r2SCAN predicts that A15 V3Sb (No. 223) (r²SCAN geometry) has a ρλ at constant λ of 31.0 ×10⁻¹⁶ Ω m².
rev-vdW-DF2//r²SCAN+rVV10 gives the reaction C-H* + RuO4 → C-(RuO4·H)* on methyl-terminated amorphous SiO2 with residual OH (2.8 Si-CH3 and 1.4 OH per nm²), a model of SiOCH (1.45 nm² surface unit cell) (remark: not checked against measurements; one patch of a glass that a learned potential made; the slab may have a lower form) a reaction energy from the separated reactants to the adsorbed products, with the surface annealed of -1.07 eV.
r²SCAN+rVV10//rev-vdW-DF2 predicts that AlHBr adsorbed on Al-terminated γ-TiAl(110) (remark: the same calculation in rev-vdW-DF2 missed its lab check; some starts fell apart, so it may be short-lived; the slab's lower magnetic state isn't used) has a reaction energy for formation from Al(s) and HBr(g) of -2.20 eV.
r²SCAN+rVV10 gives the ligand transfer F* + Sn(acac)2 → acac* + SnF(acac), which hands acac to a top Si atom (originally bonded to 3 N and 1 F) on β-Si3N4(0001) with F and NH coverages of 6.0 and 6.0 nm⁻², respectively (surface unit cell of 1.50 nm²) (remark: the product has a lower form) a length of the newly formed O-Si bond in the product of 1.66 Å.
r2SCAN predicts that Si3Ge (P-4m2) doped with boron to 7.5×10²⁰ cm⁻³ (2.08% of the silicon sites) (ordered alloy, periodic array of neutral dopants, site beside 4 Si, at the undoped r2SCAN lattice, site symmetry -42m, no spin-orbit coupling) (remark: not checked against measurements; another form is close in energy, and other methods may prefer it) has a band velocity at E_F normalised to the undoped value after correction for band folding by the dopant array of 0.99, a spectral weight of the unfolded band at the Fermi surface of 99 %, a B-derived fraction of the band at the Fermi level E_F of 1.9 % and a host band weight on the substitution site before doping (at the Fermi surface) of 1.3 %.
scalar-relativistic r²SCAN predicts that a free pair of neutral yttrium and indium atoms (spin-polarized (unrestricted), lowest state found) has a N↑ − N↓ at 1.3 Å separation of 2, a N↑ − N↓ at 1.4 Å separation of 2, a N↑ − N↓ at 1.5 Å separation of 0.00, a N↑ − N↓ at 1.6 Å separation of 0.00, a N↑ − N↓ at 1.8 Å separation of 2 and a N↑ − N↓ at 2 Å separation of 2.
r²SCAN+rVV10 gives HCOOH on Cl-terminated Si0.5Ge0.5(100)-(2×1), with one Cl per dimer atom (non-dissociative adsorption, θ = 0.82 nm⁻²) (remark: not checked against measurements; one random arrangement of the alloy) an adsorption energy, negative when adsorption is favourable of -0.46 eV.
HISS predicts that substitutional F on the O site in amorphous In-Zn-O (In:Zn = 1:5) (O site, d(O–Zn) = 1.98, 2.01 Å and d(O–In) = 2.16, 2.23 Å in the defect-free cell, E_F = E_CBM, chemical potentials from ½F2 and ½O2) (remark: a learned potential made the glass; not checked against measurements; one site in one model; in a larger cell the conduction band may take its electrons) has an E_form, charge state -1 of 0.74 eV.
ωB97M-V//ωB97X-D3(BJ) gives gaseous AuI (name: gold monoiodide) an I 5p AO contribution to the ionized MO (vertical ionization) of 92 %, an Au 5d AO contribution to the ionized MO (vertical ionization) of 7 % and a root-mean-square radius of the orbital emptied on vertical ionisation of 1.6 Å.
r²SCAN+rVV10 gives the band of the rock of CH3 bonded to N (mixed with the rock of CH3 bonded to C; the 2nd highest in wavenumber of 3 such; 5 modes per cell) at the reacting site after the step N-H* + Hf(NEtMe)4 → N-Hf(NEtMe)3* + HNEtMe on AlN(10-10) with NH2 and H coadsorbed one per site on all first-layer Al and N atoms respectively (0.9 nm² supercell) (remark: noisy force constants; the product may have lower forms) a lowest harmonic frequency in the band of 1097 cm-1, a position of the band's highest-lying mode in the harmonic approximation of 1144 cm-1, an ω_harm for an E-field along the surface normal of 1128 cm-1 and a harmonic wavenumber ν̃ probed by an in-plane electric field of 1136 cm-1.
CCSD(T)//ωB97X-D3(BJ) gives gaseous MoMeF4 (name: tetrafluoro(methyl)molybdenum) (remark: not checked against measurements) an IP_vert of 9.62 eV, an electron affinity (vertical) of 1.96 eV, an EA (adiabatic) of 2.85 eV and an anion VDE of 3.47 eV.
rev-vdW-DF2 gives the decomposition of MoI4(g) into Mo(s) and 2 I2(g) (remark: this method missed its lab check, putting depositions too far uphill) a reaction energy without zero-point or thermal corrections of 0.98 eV, a Gibbs free energy change at 200 °C for gaseous reactants and products each at 1 bar of 0.48 eV, a Gibbs free energy change at 300 °C for gaseous reactants and products each at 1 bar of 0.39 eV and a Gibbs free energy change at 400 °C for gaseous reactants and products each at 1 bar of 0.29 eV.
RPBE on rescaled r²SCAN geometries predicts that a pair of Ti atoms, each substituting for Ir, in Ir (No. 225) (4.73 Å pair in a 108-site cell, parent sites 4.72 Å apart, 2 host atoms common to both first shells) (remark: the same calculation in r2SCAN missed its lab check on indium's pairs in Cu and Ag; the interaction reaches far, so further shells and periodic images may matter) has a binding energy (positive for attraction) of -0.098 eV.
r²SCAN+rVV10 predicts that the reaction Si-H + HF → Si-F + H2 of one molecule with one Si-H bond in hydrogenated a-Si containing 10 atomic percent hydrogen (represented by H12Si108) (at one 1.5 Å bond picked as typical, with the attacked Si bonded to H at 1.50, Si at 2.30, Si at 2.30 and Si at 2.36 Å, and the leaving H to 1 Si, in the product) (remark: a learned potential made the glass) has an interatomic distance from the attacked Si center to the F of the reacting molecule of 1.63 Å.
PBEsol ΔSCF on r²SCAN+rVV10 geometries gives an F atom (bonded to Mo, and to Ti of the surface; one of 4 alike) of intact adsorbed MoF6 on clean TiN(100) surface (surface coverage 0.86 nm⁻²) (remark: not checked against measurements) a F 1s BE shift (after adding the work function of the surface without adsorbates, reference: F attached to Mo in MoF6 vapor) of -5.69 eV.
a collision-limit estimate on ωB97M(2)//PBE0-D3(BJ) gives the gas-phase reaction GeF4 → GeF3 + F (remark: not checked against measurements) a log10(k∞,max/s⁻¹) at 200 °C of -38.9, a log10(k∞,max/s⁻¹) at 300 °C of -28.9 and a log10(k∞,max/s⁻¹) at 400 °C of -22.0.